orthorhombic O5SiZn2 (space group Imm2), Ga-for-Si substitution (GaSi), substitution level 1/4 | DFT-r2SCAN (remark: doubtful) | energy of substitution: 5.25 eV
monoclinic scandium indium aluminum nitride (ScIn2AlN4) (space group P2/m), Ge-for-Al substitution (GeAl), substitution level 1/4 | DFT-r2SCAN | energy of substitution: 3.73 eV
L21 AlAu2Sc, Cd-for-Al substitution (CdAl), substitution level 1/8 | r²SCAN+rVV10 | energy of substitution: 0.29 eV
cubic SrTiO3 (space group Pm-3m), Ba substituting for Sr, 1 in 8 | rSCAN (remark: doubtful: it includes the strain energy of another functional's geometry) | energy of substitution: 0.30 eV
1T-vanadium diselenide, Si-for-Se substitution (Si(Se)), substitution level 1/18 | rVV10 | energy of substitution: 2.06 eV
orthorhombic MoS2Se2W (space group Pmn2_1), Ta-for-W substitution (TaW), substitution level 1/4 | optB88-vdW (remark: doubtful: it includes the strain energy of another functional's geometry) | energy of substitution: -0.86 eV
WCo3Ni4 (space group I4/mmm), Pd substituting for Co (next to 4 Co and 8 Ni), 1 in 12 | vdW-DF2 (remark: doubtful: it includes the strain energy of another functional's geometry) | energy of substitution: 0.11 eV
YCo2In (space group Pmma), Cd substituting for In, 1 in 8 | DFT-PBEsol | energy of substitution: 0.26 eV
tetragonal hafnium iridium nickel silicide (Hf2IrNi3Si4) (space group P-4m2), Co-for-Ni substitution (CoNi) (8-fold site), substitution level 1/12 | SOGGA | energy of substitution: -0.14 eV
Cu3AsSe4 (space group I-42m), Ag substituting for As, 1 in 4 | PET-OMat-S (machine-learned potential) | energy of substitution: 0.62 eV
monoclinic scandium(III) selenide (space group C2/c), Ti-for-Sc substitution (TiSc) (site 1 of 2), substitution level 1/12 | DFT-PBEsol (remark: doubtful) | energy of substitution: 1.57 eV
tetragonal copper thallium aluminum selenide (Cu2TlAlSe4) (space group I-4), Zn-for-Al substitution (ZnAl), substitution level 1/4 | DFT-PBEsol | energy of substitution: 0.78 eV
orthorhombic barium palladium germanide (BaPd3Ge) (space group Imma), As-for-Ge substitution (AsGe), substitution level 1/6 | r²SCAN+rVV10 | energy of substitution: -0.34 eV
In2S3 (space group R-3c), Ni substituting for In, 1 in 12 | DFT-HSE06 (remark: doubtful: it includes the strain energy of another functional's geometry) | energy of substitution: 1.55 eV
tetragonal As4HgMgSi2 (space group I-4), Te-for-As substitution (TeAs), substitution level 1/20 | r²SCAN+rVV10 (remark: doubtful: it includes the strain energy of another functional's geometry) | energy of substitution: 1.17 eV
zinc-blende gallium(III) nitride (space group F-43m), Br-for-N substitution (BrN), substitution level 1/16 | SevenNet-l3i5 (machine-learned potential) | energy of substitution: 3.20 eV
orthorhombic MoNNa5O4 (space group Cmcm), Ge-for-N substitution (GeN), substitution level 1/4 | DFT-HSE06 (remark: doubtful: the run may have ended in a false, metastable or unconverged electronic or spin state) | energy of substitution: 3.34 eV
trigonal aluminum tantalum carbide (AlTaC2) (space group P3m1), Ge-for-Al substitution (GeAl), substitution level 1/9 | OFR2 (remark: doubtful: it includes the strain energy of another functional's geometry) | energy of substitution: 2.01 eV
cuprite copper(I) oxide, Ga-for-Cu substitution (GaCu), substitution level 1/16 | vdW-DF-cx (remark: doubtful: it includes the strain energy of another functional's geometry) | energy of substitution: -0.10 eV
tetragonal hafnium copper silicide (Hf4CuSi) (space group P4/mcc), Zr-for-Hf substitution (ZrHf), substitution level 1/16 | DFT-r2SCAN | energy of substitution: -0.04 eV
triclinic Cd2SSe (space group P-1), Cl-for-S substitution (ClS) (site 1 of 2), substitution level 1/9 | DFT-HSE06 (remark: doubtful: it includes the strain energy of another functional's geometry) | energy of substitution: -0.62 eV
tetragonal magnesium lanthanum manganese carbide (MgLa2MnC) (space group P4/mmm), Ge-for-C substitution (GeC), substitution level 1/6 | DFT-HSE06 (remark: doubtful: it includes the strain energy of another functional's geometry) | energy of substitution: -0.41 eV
La2PtAl6Si4 (space group R-3m), Sn substituting for Si (site 1 of 2), 1 in 16 | DFT-PBEsol | energy of substitution: 0.54 eV
Ge7Si5C4 (space group P1), B substituting for C (site 1 of 4), 1 in 8 | DFT-PBEsol | energy of substitution: -1.33 eV
monoclinic scandium zirconium carbide (Sc2Zr3C4) (space group C2/m), Hf-for-Zr substitution (HfZr) (6-fold site), substitution level 1/9 | PET-OMat-S (machine-learned potential) | energy of substitution: -0.16 eV
InGa4Sb5 (space group I-4), Si substituting for Ga, 1 in 12 | r²SCAN+rVV10 (remark: doubtful: it includes the strain energy of another functional's geometry) | energy of substitution: 1.53 eV
monoclinic intermetallic Mg5Pd6Sn (space group P2/m), Au-for-Pd substitution (AuPd) (next to 7 Mg, 6 Pd and 1 Sn), substitution level 1/12 | DFT-HSE06 (remark: doubtful: it includes the strain energy of another functional's geometry) | energy of substitution: 0.65 eV
triclinic RbSSe2Sn (space group P-1), P-for-Se substitution (PSe) (5-fold site), substitution level 1/12 | DFT-HSE06 (remark: doubtful: it includes the strain energy of another functional's geometry) | energy of substitution: 1.25 eV
antarcticite (CaCl2H12O6), N-for-O substitution (NO) (3-fold site), substitution level 1/12 | DFT-r2SCAN | energy of substitution: 4.14 eV
tetragonal strontium platinum aluminum germanide (Sr2Pt4AlGe3) (space group P-4m2), Si-for-Ge substitution (SiGe) (4-fold site), substitution level 1/12 | DFT (LDA) (remark: doubtful: it includes the strain energy of another functional's geometry) | energy of substitution: -0.43 eV
tetragonal dihafnium silicide (space group I4/mcm), Sn-for-Si substitution (SnSi), substitution level 1/8 | DFT-PBEsol | energy of substitution: 1.60 eV
hexagonal hafnium indium nitride (Hf2InN) (space group P6_3/mmc), Nb-for-Hf substitution (NbHf), substitution level 1/16 | PET-OMAD-S (machine-learned potential) | energy of substitution: 0.85 eV